Computed values

With PBEsol, we obtain for HfPdGa<sub>2</sub> [P4/mmm] a ΔE<sub>f</sub> of -0.6 eV atom⁻¹.